We ran PBEsol on KCrSbAsS7 (space group P1) and found that its average volume per atom is 25 Å³/atom. When PbSrTi2O6 (space group P4/mmm) is calculated with r2SCAN, the average volume per atom is 12 Å³/atom.